Simulation summary

compound  space group  method  remark  excess enthalpy over a mechanical mixture of P3m1 AlGa₃O₄F₄ and P3m1 AlIn₃O₄F₄ [meV atom⁻¹]
monoclinic AlIn₂GaO₄F₄  Cm  PBEsol  doubtful: the cell and its end members may not have kept one structure  23.63